Simulation summary

Q: What does r2SCAN give for a Zn atom (bonded to 4 O; to 5 O without the defect; 2.31 Å from the defect) at an O vacancy holding one H (charge +1; as H on metal; the missing O was bonded to 1 Ga and 3 Zn; nearest metals Ga at 1.8 Å, Zn at 2.0 Å, Zn at 2.3 Å, Zn at 2.8 Å and Ga at 3.4 Å) in amorphous indium gallium zinc oxide with an atomic ratio of In:Ga:Zn = 1:3:6 (remark: such values missed their lab check; a learned potential made the glass; the sign means little, as η is near 1)?
A: The ⁶⁷Zn NQCC (C_Q) is -39.7 MHz and the electric field gradient asymmetry parameter is 0.98.

Task: estimate the r²SCAN + transition-state theory with a kT/h prefactor result for a Si dangling bond (backed by three Si) near the interface of HfSiO4 on Si(001) (0.5 Å into the Si from interface 2, the lower (001) face of Si against HfSiO4, total charge 0, reaction: Si-F + H2O → Si-OH + HF) (remark: one path at one site in one model; an end point may not be fully relaxed; not checked against measurements).
Answer: log10(k$_{forward}$ [s⁻¹]), ZPE included, at 125 °C 5.9, log10(k$_{forward}$ [s⁻¹]), ZPE included, at 400 °C 9.0, log10(k$_{rev}$/s⁻¹) with zero-point energy correction at 125 °C 5.1 and log10(k$_{rev}$/s⁻¹) with zero-point energy correction at 400 °C 8.6

Task: estimate the transition-state theory on r²SCAN+rVV10 result for a single Sb adatom on Ag(100) (remark: this method missed its lab check on barriers).
Answer: hopping rate per path in the easiest direction at 25 °C 0.21 s⁻¹, hopping rate per path in the easiest direction at 100 °C 87 s⁻¹, hopping rate per path in the easiest direction at 250 °C 85000 s⁻¹ and hopping rate per path in the easiest direction at 400 °C 3.9e+06 s⁻¹

Task: estimate the r2SCAN result for an O atom (neighbours Ga at 1.85 Å (which has 4 O), In at 2.19 Å (5 O), In at 2.20 Å (6 O), In at 2.39 Å (6 O); 2.52 Å from the defect) at an O vacancy (charge +2; the missing O was bonded to 3 In; nearest metals In at 1.8 Å, In at 2.1 Å, In at 2.5 Å, In at 3.3 Å and Ga at 3.3 Å) in amorphous In-Ga-O with In:Ga = 2:1 (remark: such values missed their lab check; a learned potential made the glass; includes a lasting rearrangement of the glass; the sign means little, as η is near 1).
Answer: nuclear quadrupole coupling constant C_Q of ¹⁷O -2.75 MHz and electric field gradient asymmetry parameter 0.92

Task: estimate the TASK result for the oxygen vacancy near the interface between amorphous Al$_2$O$_3$ and ZnO(11-20) (a-Al$_2$O$_3$ side, 2.3 Å from interface 2, site with 3 Al nearest neighbors) (remark: one site in one model; not converged with the cell's size; the same calculation in HSE06 missed its lab check).
Answer: E$_t$ − E$_v$ (+1/0), ZnO 2.18 eV

Q: What does r2SCAN give for a Zn atom (bonded to 4 O; 2.88 Å from the defect) at interstitial H (charge -1; as a hydroxyl; nearest metals Zn at 2.3 Å, Ga at 2.4 Å, Zn at 2.9 Å, Ga at 2.9 Å and Ga at 3.1 Å) in amorphous Ga-Zn-O with Ga:Zn = 2:1 (remark: such values missed their lab check; a learned potential made the glass; metals trap two of the electrons; includes a lasting rearrangement of the glass)?
A: The ⁶⁷Zn NQCC (C_Q) is -25.9 MHz and the electric field gradient asymmetry parameter is 0.62.

Task: estimate the harmonic transition-state theory on RPBE//rev-vdW-DF2 result for the reaction AlH3(N(CH3)3)* → AlH2(N(CH3)3)* + H* on Al/Cu-terminated θ-CuAl2(101) (remark: the path may not begin at the reactant's pose; it probably has a faster way to split).
Answer: log10(k$_{rev}$/s⁻¹) at 300 °C, per site at unit coverages 7.4 and log10 of the reactive uptake coefficient per gas-surface collision at T = 300 °C -3.8

Q: What does TASK on r²SCAN+rVV10 geometries give for a shorted capacitor of tetragonal (P4mm) PbZr0.5Ti0.5O3 (001) between Au(001) electrodes (16 cation planes thick, ending in (Zr,Ti)O2 below and PbO above, ordered alloy, fcc Au strained to fit the film, abrupt single-domain model) (remark: not checked against measurements; sensitive to the k-mesh; such voltages were far off in lab checks, mostly with the wrong sign)?
A: The V$_{bi}$ at D = 0 (top electron barrier minus bottom) is 0.36 V.

Task: estimate the HSE06 result for a near-interface Si vacancy in Si$_4$O$_5$N$_2$/Si(001) (3.4 Å from interface 1 into the Si, bonded to 4 Si atoms) (remark: one site in one model; the defect moves or rebonds away from this site; this method missed its lab check).
Answer: isotropic Si-29 hyperfine coupling constant of the atom with the largest spin density, charge state -3 -664.2 MHz

Q: What does rev-vdW-DF2 give for the sublimation Ag4(C10H17N2)4(s) → Ag4(C10H17N2)4(g) (C10H17N2 has SMILES CC1(C)CC2CC(C)(C)[N-]C2=N1) (molecular crystal, space group Fddd, 2 formula units per primitive cell, an ordered model of a disordered crystal) (remark: this method missed its lab check on differences between like compounds; this functional's sublimation energies depend on the pseudopotentials)?
A: The electronic sublimation energy (no vibrational corrections) is 221.3 kJ/mol, the ΔH$_{sub}$(298 K) is 217.0 kJ/mol, the energy cost of breaking up the lattice into free molecules without geometry relaxation is 235.2 kJ/mol and the monomer relaxation energy E(optimized) − E(crystal geometry) is -13.9 kJ/mol.

Task: estimate the RPBE//rev-vdW-DF2 result for the reaction Co(iPr-dad)2(g) + 8 SiH2Cl2(g) → CoSi2(s) + 6 SiCl2(g) + 6 C2H2(g) + 4 HCN(g) + 14 H2(g) + 4 HCl(g) (iPr-dad: 1,4-diisopropyl-1,4-diazabutadiene) (remark: this method missed its lab check, putting depositions too far uphill).
Answer: reaction energy from total electronic energies 30.04 eV, Gibbs free energy change at 200 °C for gaseous reactants and products each at 1 bar 9.77 eV, Gibbs free energy change at 300 °C for gaseous reactants and products each at 1 bar 6.21 eV and Gibbs free energy change at 400 °C for gaseous reactants and products each at 1 bar 2.63 eV

Q: What does PBEsol on HSE06 geometries give for Mg on Zr's site next to Ta on Zr's site in monoclinic ZrO2 (space group P21/c) (charge -2, spin 1/2, about C1 symmetry, nucleus: O with 1 Ta at 2.02 Å and 2 Zr at 2.09 to 2.14 Å, 2.02 Å from the atom with the most spin)?
A: The ¹⁷O isotropic hyperfine coupling constant is 2.82 MHz, the anisotropic part b of the ¹⁷O hyperfine interaction (A∥ = a$_{iso}$ + 2b) is -1.95 MHz, the oxygen-17 quadrupole coupling constant (QCC) is -1.43 MHz and the local spin population from Voronoi analysis is 0.028 electrons.

Task: estimate the r²SCAN+rVV10 result for the band of the umbrella of CH3 bonded to Si (one mode per cell) at the reacting site before the step SiMe3* → SiMe2* + Me* (earlier: SiMe3(NMe2) dissociates at its bond to NMe2) on bare Ru(0001) (1.0 nm² cell) (remark: not checked against measurements).
Answer: IR intensity per cell from the dynamic dipole normal to the surface 1.9 km/mol

Task: estimate the optB88-vdW on rev-vdW-DF2 geometries result for an ordered monolayer of the phosphonic acid C12H11O3P (R-PO(OH)2 → RPO3H* + ½ H2, R = biphenyl-4-yl) on clean cobalt (0001) surface (3.81 × 10¹⁴ molecules/cm², 2 per cell) (remark: not checked against measurements).
Answer: per-molecule reaction energy ΔE$_r$ (from the uncoated surface and gaseous reactant, ΔE$_r$ < 0 favorable) -2.60 eV

Task: estimate the r2SCAN result for interstitial Ag in PbZrO3 (space group Pbam).
Answer: closest silver–oxygen distance, charge state +3 2.01 Å, closest silver–oxygen distance, charge state +1 2.17 Å and closest silver–oxygen distance, charge state -1 2.44 Å

Q: What does PBE0-D3(BJ)//ωB97X-D3(BJ) give for the reaction MoO$_2$Cl$_2$(thf)(g) + e⁻ → MoO$_2$Cl(thf)(g) + Cl⁻(g) (thf: tetrahydrofuran) (remark: not checked against measurements)?
A: The 0 K thermochemical threshold energy is -0.15 eV.

Q: What does B3LYP-D4/C-PCM give for the third intermediate in the aqueous cleavage of the Si-O bond of SiF3-OSiH3 (a cluster model of SiO2) by F⁻ (1 further explicit water, etchant at 1 mol/L, associative path; at this point: adduct)?
A: The Si(central)–O(leaving) bond length is 2.061 Å.

Task: estimate the HSE06 ΔSCF on r²SCAN+rVV10 geometries result for a C atom (in C16H40N4Ta, which has no bond to the surface; bonded to N and 3 C) of reacted Ta(NtBu)(NEt2)3 (turned into C16H40N4Ta (with H from the slab, with no bond to the surface)) on β-Si3N4(0001) with 6.0 OH and 6.0 NH per nm² (coverage 0.67 per nm²) (remark: not checked against measurements; the surface is metastable, as it has a lower form; other products may be lower).
Answer: core-level C 1s binding-energy shift (relative to C bonded to N and 3 C in gaseous Ta(NtBu)(NEt2)3) 1.17 eV

Task: estimate the PBEsol result for the band of the Si-H stretch of SiH bonded to two Ge and Si (one mode per cell) at the reacting site after the step SiH2* → SiH* + H* (bridging neighbouring atoms of two dimers in one row (Ge and Ge)) on otherwise clean Si(001)-2×1 (2.4 nm² cell) (remark: not checked against measurements; the product may have lower forms; rough, from few k-points).
Answer: infrared intensity per cell, sum of the two in-plane polarizations 280 km/mol

Task: estimate the rev-vdW-DF2 result for CHOH on Rh(111) + 2.5 Me-amd/nm² precoverage (1.57 nm² cell, Me-amd: N,N'-dimethylacetamidinate).
Answer: shortest C-Rh distance (adsorbate C, surface Rh) 2.04 Å, intra-adsorbate C–H bond length 1.11 Å, intra-adsorbate C–O bond length 1.38 Å and intra-adsorbate O–H bond length 0.99 Å

Q: What does LAK on r²SCAN geometries give for an O atom (bonded to 2 Ga and 2 Zn; 2.70 Å from the defect) at an O vacancy holding one H (charge -1; as H on metal; the missing O was bonded to 2 Ga and 1 Zn; nearest metals Ga at 1.2 Å, Ga at 1.8 Å, Zn at 2.1 Å, Ga at 3.4 Å and Ga at 3.7 Å) in amorphous Ga-Zn-O with Ga:Zn = 1:1 (remark: such values missed their lab check; a learned potential made the glass; metals trap two of the electrons)?
A: The nuclear quadrupole coupling constant C_Q of ¹⁷O is 2.74 MHz.

Q: What does r²SCAN+rVV10//rev-vdW-DF2 give for Mo(PF$_3$)$_6$(a) → Mo(PF$_3$)$_5$(a) + PF$_3$(a) on iodine-precovered molybdenum (110) at 3.4 I nm⁻² (lateral cell area: 1.75 nm²) (remark: the same calculation in rev-vdW-DF2 missed its lab check on clean surfaces' barriers; a ligand is bound by another atom than usual; the barrier may be too high, as the path starts above the reactants' lowest state; only an estimate, as no saddle converged)?
A: The intrinsic activation energy of the surface step, from the adsorbed reactant is 2.17 eV.

Q: What does HSE06 give for H_i near the a-HfO$_2$/a-In$_2$O$_3$ interface (distance to interface 1 = 3.2 Å, in a-In$_2$O$_3$, CN(O) = 1 at q = +1, CN(In) = 1 at q = -1, E$_F$ - E$_{VBM}$(a-In$_2$O$_3$) = 0, μ referenced to H$_2$ molecules) (remark: one site in one model; not checked against measurements)?
A: The formation energy for a defect charge of +1 is -3.34 eV.

Q: What does one-shot HSE06 on r²SCAN+rVV10 orbitals and geometries give for a slab model of the antipolar orthorhombic Pbca Hf$_{0.5}$Zr$_{0.5}$O$_2$ (011) surface (free-standing, 12 cation layers) (indices in the a, b, c = 10.0, 5.2, 5.1 Å setting, Hf/Zr alternating plane by plane, adsorbate-free) (remark: not checked against measurements; the k-mesh can miss a band edge)?
A: The ionization energy (IE) on the side with the higher vacuum energy is 7.39 eV, the ionization energy of the surface with the lower vacuum level is 7.26 eV, the χ (face with higher E$_{vac}$) is 1.99 eV, the electron affinity E$_{ea}$ of the termination with the lower vacuum energy is 1.86 eV and the calculated band gap E$_g$ (counting any surface states) is 5.40 eV.

Q: What does r2SCAN give for an In atom (bonded to 5 O; to 6 O without the defect; 2.18 Å from the defect) at an O vacancy (charge +2; the missing O was bonded to 1 In and 2 Zn; nearest metals In at 2.2 Å, Zn at 2.3 Å, Zn at 2.5 Å, In at 3.2 Å and In at 3.7 Å) in amorphous In-Zn-O with In:Zn = 5:1 (remark: not checked against measurements; a learned potential made the glass; without the cell's charged background, about 0.2 eV higher per unit of positive charge; with the core hole its sign may differ)?
A: The In 1s XPS binding energy shift (initial-state approximation) referenced to the mean of all In sites in the defect-free film is 0.60 eV and the initial-state In 1s core-level shift (CLS) from the same atom's binding energy in the pristine structure is 0.86 eV.

Task: estimate the ωB97M-V//ωB97X-D3(BJ) result for an intermediate of the gas-phase ligand exchange Pt(CH3)2(cod) + GeH4 → PtH(CH3)(cod) + GeH3CH3 (singlet, whose only reacting bonds are the old Pt-C and the new Pt-H; cod: 1,5-cyclooctadiene) (remark: not checked against measurements).
Answer: relative enthalpy at 298 K (vs. separated reactants) 12.1 kJ/mol

Q: What does r²SCAN+rVV10 give for the reaction H2O → OH* + H* (dissociative adsorption) on pristine Ti(0001) surface (lateral cell area of 1.19 nm²) (remark: r2SCAN+rVV10's magnetism here may be an artefact)?
A: The ZPE(TS) − ZPE(adsorbed state) is -0.11 eV, the ZPE correction to the apparent activation barrier, measured from the separated reactants is -0.05 eV, the zero-point vibrational energy (ZPVE) correction to the adsorption energy of the reactant before it reacts is 0.07 eV and the ZPE(product) − ZPE(separated reactants) is -0.02 eV.

Q: What does HSE06 ΔSCF on r²SCAN+rVV10 geometries give for a C atom (in C4FeO4; bonded to O and Fe; one of 4 alike) of the adsorbed product of the step Fe(CO)5 → Fe(CO)4* + CO on silanol-terminated SiO$_2$ (α-cristobalite, (101) face) with 4.9 single ≡Si–OH sites per nm² (0.61 nm⁻² coverage) (remark: its lab check passed, but had no case like this; the product may have lower forms; less sure, as electrons probably drifted into a level that the hole pulls down)?
A: The C 1s BE (vs. E$_{vac}$ of the adsorbate-free surface, one-point calibration to experiment) is 292.72 eV.

Q: What does r2SCAN give for a Ga atom (neighbours O at 1.87, 1.89, 1.92, 1.94 and 2.02 Å; nearest metal Ga at 3.05 Å; 2.59 Å from the defect) at interstitial H (charge +1; as a hydroxyl; nearest metals Ga at 2.4 Å, Ga at 2.6 Å, Ga at 2.6 Å, In at 2.6 Å and In at 2.9 Å) in amorphous In-Ga-Zn oxide (In:Ga:Zn = 3:2:1) (remark: such values missed their lab check; a learned potential made the glass)?
A: The ⁷¹Ga quadrupolar coupling constant C_Q is 25.7 MHz and the electric field gradient asymmetry parameter is 0.23.

Task: estimate the ωB97M-V//r²SCAN+rVV10 result for the reaction Ge-H* + InMe3 → Ge-InMe2* + CH4 (ligand exchange on a hydrogen-ended surface) on H-terminated Ge(111) with one H per top-layer Ge atom (lateral cell area of 1.25 nm²) (remark: not checked against measurements).
Answer: activation barrier from the adsorbed state 1.20 eV, TS energy vs. separated reactants 0.76 eV, reverse barrier from the adsorbed products 2.35 eV and overall activation energy, largest rise from any state to a later one, with desorption included 1.20 eV

Task: estimate the r2SCAN result for an interstitial Li atom (Li$_{i}$) in N1 V2 (space group P-31m) (remark: not checked against measurements).
Answer: E$_{sol}$(Li) vs. bulk Li 3.85 eV

Task: estimate the r2SCAN result for the O atom (of those within 4 Å) whose 1s level changes most at interstitial H (charge -1) in amorphous In-Ga-Zn oxide (In:Ga:Zn = 3:1:1) (remark: such values missed their lab check; a learned potential made the glass; some sites aren't minima in HSE06; some sites include a lasting rearrangement of the glass; most sites probably have a lower form).
Answer: mean abs(C_Q) of ¹⁷O over 32 sites 3.83 MHz, lower end of the range of ¹⁷O C_Q magnitudes across 32 sites 1.88 MHz, ¹⁷O NMR quadrupolar coupling magnitude abs(C_Q), highest of 32 sites 5.33 MHz, spread (1 s.d.) in the absolute value of the nuclear quadrupole coupling constant C_Q of ¹⁷O among 32 sites 1.07 MHz, mean abs(C_Q) of ¹⁷O bonded to 2 In and 1 Ga (3 sites) 4.66 MHz and mean abs(C_Q) of ¹⁷O bonded to 2 In and 1 Zn (4 sites) 4.38 MHz